DFT results

HfTi2Al2 (P4/mbm) was studied in mBEEF (remark: doubtful: it includes the strain energy of another functional's geometry), where its formation energy equals -0.32 eV/atom.